DFT results

When sillimanite (Al2SiO5) is calculated with DFT-r2SCAN, the mean linear thermal expansion coefficient at 300 K within the full quasi-harmonic approximation (r2SCAN) is 3.0 ×10⁻⁶ K⁻¹, the percentage of the positive CTE contribution offset by negative-Grüneisen modes at 300 K (r2SCAN) is 14 % and the κ_lat/α_linear (r2SCAN, 300 K) is 6.29 MW/m. When it is measured, the linear thermal expansion coefficient is 4.6 10⁻⁶/K (sillimanite, 298 to 873 K).
We ran DFT-r2SCAN on DyMg2Zn (F-43m) and found that its mean linear thermal expansion coefficient at 300 K within the full quasi-harmonic approximation (r2SCAN) is 18.4 ×10⁻⁶ K⁻¹, its percentage of the positive CTE contribution offset by negative-Grüneisen modes at 300 K (r2SCAN) is 0.00 % and its Young's modulus × (r2SCAN average linear CTE at 300 K)² is 24.1 J/(m³ K²).
We ran DFT-r2SCAN on LiCu3 (Pm-3m) and found that its mean linear thermal expansion coefficient at 300 K within the full quasi-harmonic approximation (r2SCAN) is 20.4 ×10⁻⁶ K⁻¹, its percentage of the positive CTE contribution offset by negative-Grüneisen modes at 300 K (r2SCAN) is 0.00 % and its Young's modulus × (r2SCAN average linear CTE at 300 K)² is 34.3 J/(m³ K²).
We ran DFT-r2SCAN on AlSi2As (P3m1) and found that its mean linear thermal expansion coefficient at 300 K within the full quasi-harmonic approximation (r2SCAN) is 3.6 ×10⁻⁶ K⁻¹ and its percentage of the positive CTE contribution offset by negative-Grüneisen modes at 300 K (r2SCAN) is 26 %.
We ran DFT-r2SCAN on hexagonal ErGaO3 and found that its mean linear thermal expansion coefficient at 300 K within the full quasi-harmonic approximation (r2SCAN) is 7.8 ×10⁻⁶ K⁻¹, its percentage of the positive CTE contribution offset by negative-Grüneisen modes at 300 K (r2SCAN) is 0.00 %, its lowest linear thermal expansion coefficient in any direction at 300 K (r2SCAN) is -0.1 ×10⁻⁶ K⁻¹, its maximum coefficient of linear thermal expansion in any direction at 300 K (r2SCAN) is 11.4 ×10⁻⁶ K⁻¹, its spread of the three axial thermal expansion coefficients at 300 K (r2SCAN) is 11.5 ×10⁻⁶ K⁻¹ and its minimum axial CTE at 300 K (r2SCAN) is -0.1 ×10⁻⁶ K⁻¹.
When AuGaO2 (R-3m) is calculated with DFT-r2SCAN, the mean linear thermal expansion coefficient at 300 K within the full quasi-harmonic approximation (r2SCAN) is 8.3 ×10⁻⁶ K⁻¹, the percentage of the positive CTE contribution offset by negative-Grüneisen modes at 300 K (r2SCAN) is 0.00 % and the κ_lat/α_linear (r2SCAN, 300 K) is 2.83 MW/m.
When AlWO4 (C2/m) is calculated with DFT-r2SCAN, the mean linear thermal expansion coefficient at 300 K within the full quasi-harmonic approximation (r2SCAN) is 4.0 ×10⁻⁶ K⁻¹, the percentage of the positive CTE contribution offset by negative-Grüneisen modes at 300 K (r2SCAN) is 2 % and the κ_lat/α_linear (r2SCAN, 300 K) is 8.64 MW/m.
When cubic sodium bismuthide is calculated with r2SCAN+rVV10, the mean linear thermal expansion coefficient at 300 K within the full quasi-harmonic approximation (r2SCAN) is 66.2 ×10⁻⁶ K⁻¹, the percentage of the positive CTE contribution offset by negative-Grüneisen modes at 300 K (r2SCAN) is 0.00 % and the adiabatic compression heating coefficient at 300 K calculated with r²SCAN including dispersion is 25.7 K/GPa.
When fluorite-type cobalt disilicide (Fm-3m) is calculated with DFT-r2SCAN, the mean linear thermal expansion coefficient at 300 K within the full quasi-harmonic approximation (r2SCAN) is 8.5 ×10⁻⁶ K⁻¹ and the percentage of the positive CTE contribution offset by negative-Grüneisen modes at 300 K (r2SCAN) is 0.00 %. Measurements on it find a linear thermal expansion coefficient of 10.14 10⁻⁶/K.
We ran r2SCAN+rVV10 on Fe3RuS8 (P2/m) and found that its mean linear thermal expansion coefficient at 300 K within the full quasi-harmonic approximation (r2SCAN) is 7.6 ×10⁻⁶ K⁻¹ and its percentage of the positive CTE contribution offset by negative-Grüneisen modes at 300 K (r2SCAN) is 0.00 %.
When RuRh3Be16Al4 (P3m1) is calculated with DFT-r2SCAN, the mean linear thermal expansion coefficient at 300 K within the full quasi-harmonic approximation (r2SCAN) is 9.1 ×10⁻⁶ K⁻¹ and the percentage of the positive CTE contribution offset by negative-Grüneisen modes at 300 K (r2SCAN) is 0.00 %.
We ran DFT-r2SCAN on pyrochlore gadolinium pyrogermanate and found that its mean linear thermal expansion coefficient at 300 K within the full quasi-harmonic approximation (r2SCAN) is 7.6 ×10⁻⁶ K⁻¹ and its percentage of the positive CTE contribution offset by negative-Grüneisen modes at 300 K (r2SCAN) is 0.00 %.
We ran DFT-r2SCAN on Y7ZrW4N16 (P-1) and found that its mean linear thermal expansion coefficient at 300 K within the full quasi-harmonic approximation (r2SCAN) is 6.0 ×10⁻⁶ K⁻¹, its percentage of the positive CTE contribution offset by negative-Grüneisen modes at 300 K (r2SCAN) is 3 % and its mean thermal pressure coefficient over 300–1000 K (r2SCAN) is 2.76 MPa/K.
We ran r2SCAN+rVV10 on ordered In0.2Al0.8N (Cmc2_1) and found that its mean linear thermal expansion coefficient at 300 K within the full quasi-harmonic approximation (r2SCAN) is 3.2 ×10⁻⁶ K⁻¹, its proportion of the positive part of the thermal expansion coefficient α at 300 K cancelled by phonons with Grüneisen parameter γ < 0, from r2SCAN with van der Waals corrections is 1 % and its thermoelastic relaxation strength Δ at 300 K from r2SCAN+vdW is 2.20 parts per thousand.
We ran DFT-r2SCAN on ZrMo2N4 (Cc) and found that its mean linear thermal expansion coefficient at 300 K within the full quasi-harmonic approximation (r2SCAN) is 3.8 ×10⁻⁶ K⁻¹, its percentage of the positive CTE contribution offset by negative-Grüneisen modes at 300 K (r2SCAN) is 0.00 % and its κ_lat/α_linear (r2SCAN, 300 K) is 5.40 MW/m.
When La2Be2SiO7 (P-42_1m) is calculated with DFT-r2SCAN, the mean linear thermal expansion coefficient at 300 K within the full quasi-harmonic approximation (r2SCAN) is 7.1 ×10⁻⁶ K⁻¹, the percentage of the positive CTE contribution offset by negative-Grüneisen modes at 300 K (r2SCAN) is 0.00 %, the lowest linear thermal expansion coefficient in any direction at 300 K (r2SCAN) is 5.7 ×10⁻⁶ K⁻¹ and the maximum coefficient of linear thermal expansion in any direction at 300 K (r2SCAN) is 7.4 ×10⁻⁶ K⁻¹.
When ScZr4B4C3 (P-3m1) is calculated with DFT-r2SCAN, the mean linear thermal expansion coefficient at 300 K within the full quasi-harmonic approximation (r2SCAN) is 5.8 ×10⁻⁶ K⁻¹ and the percentage of the positive CTE contribution offset by negative-Grüneisen modes at 300 K (r2SCAN) is 0.00 %.
We ran DFT-r2SCAN on PdPb (P63/mmc) and found that its mean linear thermal expansion coefficient at 300 K within the full quasi-harmonic approximation (r2SCAN) is 16.9 ×10⁻⁶ K⁻¹ and its percentage of the positive CTE contribution offset by negative-Grüneisen modes at 300 K (r2SCAN) is 2 %.
We ran DFT-r2SCAN on Cu4Cd2Zn (R-3) and found that its mean linear thermal expansion coefficient at 300 K within the full quasi-harmonic approximation (r2SCAN) is 23.4 ×10⁻⁶ K⁻¹ and its percentage of the positive CTE contribution offset by negative-Grüneisen modes at 300 K (r2SCAN) is 0.00 %.
We ran DFT-r2SCAN on delafossite copper scandium oxide (R-3m) and found that its mean linear thermal expansion coefficient at 300 K within the full quasi-harmonic approximation (r2SCAN) is 3.7 ×10⁻⁶ K⁻¹ and its percentage of the positive CTE contribution offset by negative-Grüneisen modes at 300 K (r2SCAN) is 37 %.
When Ga3Si6P3N16 (P1) is calculated with DFT-r2SCAN, the mean linear thermal expansion coefficient at 300 K within the full quasi-harmonic approximation (r2SCAN) is 1.6 ×10⁻⁶ K⁻¹, the percentage of the positive CTE contribution offset by negative-Grüneisen modes at 300 K (r2SCAN) is 6 %, the lowest linear thermal expansion coefficient in any direction at 300 K (r2SCAN) is 1.1 ×10⁻⁶ K⁻¹ and the maximum coefficient of linear thermal expansion in any direction at 300 K (r2SCAN) is 2.0 ×10⁻⁶ K⁻¹.
When Lu2MoO6 (P2/c) is calculated with DFT-r2SCAN, the mean linear thermal expansion coefficient at 300 K within the full quasi-harmonic approximation (r2SCAN) is 8.0 ×10⁻⁶ K⁻¹ and the percentage of the positive CTE contribution offset by negative-Grüneisen modes at 300 K (r2SCAN) is 0.00 %.
When rhombohedral YOF (R-3m) is calculated with DFT-r2SCAN, the mean linear thermal expansion coefficient at 300 K within the full quasi-harmonic approximation (r2SCAN) is 12.6 ×10⁻⁶ K⁻¹, the percentage of the positive CTE contribution offset by negative-Grüneisen modes at 300 K (r2SCAN) is 0.00 %, the lowest linear thermal expansion coefficient in any direction at 300 K (r2SCAN) is 9.6 ×10⁻⁶ K⁻¹, the maximum coefficient of linear thermal expansion in any direction at 300 K (r2SCAN) is 15.8 ×10⁻⁶ K⁻¹ and the spread of the three axial thermal expansion coefficients at 300 K (r2SCAN) is 6.2 ×10⁻⁶ K⁻¹.
When EuCuIn4 (Cmcm) is calculated with DFT-r2SCAN, the mean linear thermal expansion coefficient at 300 K within the full quasi-harmonic approximation (r2SCAN) is 23.7 ×10⁻⁶ K⁻¹, the percentage of the positive CTE contribution offset by negative-Grüneisen modes at 300 K (r2SCAN) is 0.00 % and the Young's modulus × (r2SCAN average linear CTE at 300 K)² is 31.8 J/(m³ K²).